Ta2PrCsO7 (P4/mmm) by DFT-r2SCAN -> modulus of elasticity in shear 49 GPa, Young's modulus of elasticity 124 GPa
SrRhF6 (P-1) by DFT-r2SCAN -> modulus of elasticity in shear 28 GPa, Young's modulus of elasticity 71 GPa
Ni3Hf2P3 (Pnma) by DFT-r2SCAN -> modulus of elasticity in shear 97 GPa, Young's modulus of elasticity 249 GPa
CrSbO4 (Cmmm) by r2SCAN+U -> modulus of elasticity in shear 119 GPa, Young's modulus of elasticity 303 GPa
Pt2HfCa (P4/mmm) by DFT-r2SCAN -> modulus of elasticity in shear 43 GPa, Young's modulus of elasticity 114 GPa
AlCa3 (Pm-3m) by DFT-r2SCAN -> modulus of elasticity in shear 16 GPa, Young's modulus of elasticity 41 GPa
Ce6PaO12 (R-3) by DFT-r2SCAN -> modulus of elasticity in shear 59 GPa, Young's modulus of elasticity 154 GPa
Cu4KAs2 (R-3m) by r2SCAN+rVV10 -> modulus of elasticity in shear 23 GPa, Young's modulus of elasticity 63 GPa
K3Nb3O12B2 (P31m) by DFT-r2SCAN -> modulus of elasticity in shear 49 GPa, Young's modulus of elasticity 130 GPa
ScAsS (Pnma) by DFT-r2SCAN -> modulus of elasticity in shear 40 GPa, Young's modulus of elasticity 97 GPa
In5Gd2 (Cmmm) by DFT-r2SCAN -> modulus of elasticity in shear 37 GPa, Young's modulus of elasticity 92 GPa
RuK4O5 (C2) by DFT-r2SCAN -> modulus of elasticity in shear 16 GPa, Young's modulus of elasticity 41 GPa
BaRb2O2 (P21/c) by r2SCAN+rVV10 -> modulus of elasticity in shear 10 GPa, Young's modulus of elasticity 26 GPa
SmKB12 (Fm-3m) by DFT-PBEsol -> modulus of elasticity in shear 104 GPa, Young's modulus of elasticity 255 GPa
BaAu3Ga4 (P4/mmm) by DFT-r2SCAN -> modulus of elasticity in shear 23 GPa, Young's modulus of elasticity 62 GPa
Zr8O3N4 (R-3m) by DFT-r2SCAN -> modulus of elasticity in shear 94 GPa, Young's modulus of elasticity 246 GPa
MoWNb2 (Fm-3m) by DFT-r2SCAN -> modulus of elasticity in shear 78 GPa, Young's modulus of elasticity 210 GPa
Sb3Se4 (C2/m) by r2SCAN+rVV10 -> modulus of elasticity in shear 13 GPa, Young's modulus of elasticity 33 GPa
HfTi3N2 (Amm2) by DFT-r2SCAN -> modulus of elasticity in shear 113 GPa, Young's modulus of elasticity 287 GPa
OsLaGe3 (I4mm) by DFT-r2SCAN -> modulus of elasticity in shear 55 GPa, Young's modulus of elasticity 141 GPa
Ca5Cu2 (C2/c) by DFT-r2SCAN -> modulus of elasticity in shear 11 GPa, Young's modulus of elasticity 29 GPa
ZnMg3O4 (Pm-3m) by DFT-r2SCAN -> modulus of elasticity in shear 119 GPa, Young's modulus of elasticity 290 GPa
TcMo2Se3I (P-1) by r2SCAN+rVV10 -> modulus of elasticity in shear 34 GPa, Young's modulus of elasticity 86 GPa
Pt2HgS3 (P-3m1) by DFT-r2SCAN -> modulus of elasticity in shear 27 GPa, Young's modulus of elasticity 71 GPa